r2SCAN gives orthorhombic Hf$_{5}$Ti$_{5}$Sn$_{6}$ in Amm2, no. 38 a D(E$_{F}$) of 0.58 per eV per atom.
r2SCAN predicts that monoclinic La$_{2}$AuAl in P2$_{1}$/m, no. 11 has a D(E$_{F}$) of 0.66 per eV per atom.
r2SCAN gives orthorhombic Sc$_{2}$Ni$_{2}$Ga in Cmmm, no. 65 a D(E$_{F}$) of 0.56 per eV per atom.
r2SCAN gives monoclinic Sr$_{3}$In$_{4}$Ge$_{2}$ in C2/m, no. 12 a D(E$_{F}$) of 0.19 per eV per atom.
r2SCAN gives orthorhombic CaMgIrSn in Cmc2$_{1}$, no. 36 a D(E$_{F}$) of 0.39 per eV per atom.
r2SCAN gives monoclinic Ca$_{2}$MnIr$_{2}$ in C2/c, no. 15 a D(E$_{F}$) of 0.70 per eV per atom.
r2SCAN predicts that hexagonal Nb$_{4}$AuB$_{2}$S in P$\bar{6}$m2, no. 187 has a D(E$_{F}$) of 0.47 per eV per atom.
r2SCAN gives orthorhombic MgAg$_{2}$Zn$_{3}$ in Fmmm, no. 69 a D(E$_{F}$) of 0.21 per eV per atom.
r2SCAN predicts that orthorhombic Ti$_{2}$O in Cmcm, no. 63 has a D(E$_{F}$) of 0.34 per eV per atom.
r2SCAN gives Zr2Fe3Ni in P63/mmc a D(E$_{F}$) of 0.61 per eV per atom.
r2SCAN predicts that Sr5InAl5 in P-6m2 has a D(E$_{F}$) of 0.58 per eV per atom.
r2SCAN predicts that monoclinic Ca$_{4}$NiZn in C2/c, no. 15 has a D(E$_{F}$) of 0.60 per eV per atom.
r2SCAN predicts that cubic Ba$_{3}$Pd$_{4}$Zn$_{4}$ in I$\bar{4}$3m, no. 217 has a D(E$_{F}$) of 0.62 per eV per atom.
r2SCAN gives Ni2CuGa2 in P4/mbm a D(E$_{F}$) of 0.42 per eV per atom.
r2SCAN gives monoclinic NiCu$_{2}$Zn in C2/m, no. 12 a D(E$_{F}$) of 0.34 per eV per atom.
r2SCAN predicts that tetragonal PdAg in I4$_{1}$/amd, no. 141 has a D(E$_{F}$) of 0.27 per eV per atom.
r2SCAN gives orthorhombic CeNi in Cmcm, no. 63 a D(E$_{F}$) of 1.93 per eV per atom.
r2SCAN gives tetragonal Sc$_{5}$Si$_{2}$Bi in I4/mcm, no. 140 a D(E$_{F}$) of 0.73 per eV per atom.
r2SCAN gives hexagonal BaCuGe in P$\bar{6}$m2, no. 187 a D(E$_{F}$) of 0.70 per eV per atom.
r2SCAN predicts that monoclinic Sr$_{3}$In$_{2}$Si$_{4}$ in C2/m, no. 12 has a D(E$_{F}$) of 0.14 per eV per atom.
r2SCAN+rVV10 gives rhombohedral Y$_{7}$BCl$_{12}$ in R$\bar{3}$, no. 148 a D(E$_{F}$) of 0.27 per eV per atom.
r2SCAN gives hexagonal CeRu3Si2 in P6/mmm, No. 191 a D(E$_{F}$) of 0.90 per eV per atom.
r2SCAN predicts that tetragonal MgZrIr$_{4}$Zn$_{2}$ in P4/mmm, no. 123 has a D(E$_{F}$) of 0.32 per eV per atom.
r2SCAN gives tetragonal Ti$_{4}$Rh$_{15}$Sn in P4/mmm, no. 123 a D(E$_{F}$) of 0.85 per eV per atom.
r2SCAN predicts that orthorhombic HfTaC in Pnma, no. 62 has a D(E$_{F}$) of 0.46 per eV per atom.
r2SCAN predicts that tetragonal BaIrAgGe in P4/nmm, no. 129 has a D(E$_{F}$) of 0.42 per eV per atom.
r2SCAN predicts that orthorhombic U$_{4}$As$_{3}$N$_{4}$ in Amm2, no. 38 has a D(E$_{F}$) of 0.51 per eV per atom.
r2SCAN+rVV10 predicts that orthorhombic Sr$_{2}$InAs$_{2}$ in Cmc2$_{1}$, no. 36 has a D(E$_{F}$) of 0.25 per eV per atom.
r2SCAN gives cubic ZrIr$_{2}$Zn in Fm$\bar{3}$m, no. 225 a D(E$_{F}$) of 0.075 per eV per atom.
r2SCAN+rVV10 gives RbAmPo2 in R-3m a D(E$_{F}$) of 0.84 per eV per atom.
r2SCAN gives tetragonal YZrCu$_{2}$ in P4/mmm, no. 123 a D(E$_{F}$) of 0.72 per eV per atom.
r2SCAN predicts that orthorhombic Ni$_{5}$Pt$_{2}$Si$_{3}$ in Cmc2$_{1}$, no. 36 has a D(E$_{F}$) of 0.51 per eV per atom.